Simulation summary

DD-PBE0 run on rhombohedral silver rhodium sulfide (AgRhS₂) [R3m] finished: calculated minimum vertical band gap = 1.047 eV
hybrid DFT (HSE06) run on tetragonal K₄TeSe [P4/mmm] finished: ρ_calc = 2.399 g cm⁻³, mean nearest-neighbour (NN) spacing = 3.408 Å, lattice constant a = 5.612 Å, cell parameter along the c axis = 7.978 Å, average K-site bond length (10 nearest neighbors) = 3.763 Å
hybrid DFT (HSE06) run on tetragonal titanium nitride (Ti₄N₅) [I4/m] finished: cell volume per atom = 10 Å³ per atom
rev-vdW-DF2 run on B2 MnPd [Pm-3m] (remark: not the ground state) finished: magnetic moment per atom = 2.2 μB per atom
DFT (PBEsol) run on orthorhombic Lu₃ScS₃O₄ [Amm2] finished: formation enthalpy = -2.9 eV atom⁻¹
hybrid DFT (HSE06) run on irarsite (IrAsS) [P213] finished: calculated minimum vertical band gap = 3.046 eV
DD-RSH-CAM+SOC run on monoclinic SrBiS₂Cl [C2/m], at the lattice parameters of CaBiS₂Cl finished: calculated minimum vertical band gap = 2.955 eV
GFN1-xTB (tight binding) run on orthorhombic B₂NP [Pmn2₁] (remark: without LO-TO splitting) finished: highest phonon wavenumber at q = 0 (without LO–TO splitting) = 962 cm-1
DFT (r2SCAN) run on monoclinic VMoSi₃Ge [Cm], (100)-plane biaxial strain: +4.5% (remark: without LO-TO splitting) finished: highest phonon wavenumber at q = 0 (without LO–TO splitting) = 399 cm-1
hybrid DFT (HSE06) run on rhombohedral titanium vanadium carbide (TiV₅C₃) [R3] finished: DOS near EF (about ±0.2 eV) = 0.370 states/eV per atom
mBEEF run on corundum V₂O₃ [R3̄c], (112̄0)-plane biaxial strain: +2% finished: magnetic moment per atom = 0.8 μB per atom
DFT (r2SCAN) run on monoclinic Mg₆Te₅S [Pm] finished: average high-frequency dielectric constant = 4.840, directionally averaged long-wavelength refractive index = 2.200
PBEsol+D3 run on trigonal magnesium cadmium zinc telluride (Mg₂CdZn₃Te₆) [P3m1] finished: average electron effective mass = 0.10 m0
DFT (PBEsol) run on monoclinic sodium lithium cerium sulfide (Na₂LiCe₃S₆) [C2/m] finished: cell volume per atom = 23 Å³ per atom
hybrid DFT (HSE06) run on ε-Cu₃Sn [Pmmn], (010)-plane biaxial strain: -3.6% finished: lowest zone-center optical phonon frequency (negative if imaginary) = 94.46 cm-1
DFT (r2SCAN) run on tetragonal Al₅As₂Sb₃ [I4̄m2], (001)-plane biaxial strain: +2% finished: εzz (z normal to the (001) plane) = -1.942 %